HSE06 on r²SCAN geometries run on amorphous Ga2O3 (a-Ga2O3), Ga atom (neighbours O at 1.83, 1.87, 1.87 and 1.88 Å; nearest metal Ga at 2.97 Å; 4.08 Å from the defect) at an O vacancy holding one H (charge 0; as H on metal; the missing O was bonded to 3 Ga; nearest metals Ga at 2.2 Å, Ga at 2.4 Å, Ga at 2.6 Å, Ga at 3.1 Å and Ga at 3.3 Å) (remark: not checked against measurements; a learned potential made the glass; this method's Ga and In couplings were 30 to 70% too small in two measured radicals; the isotropic part lacks core polarization; this form is never the stable one in HSE06) finished: A_iso(⁶⁹Ga) = 36.8 MHz, principal hyperfine parameter A_ii(⁶⁹Ga), smallest by absolute value = 34.3 MHz, ⁶⁹Ga hyperfine coupling A_yy (intermediate-magnitude principal value) = 34.7 MHz, largest-magnitude ⁶⁹Ga A-tensor principal component = 41.5 MHz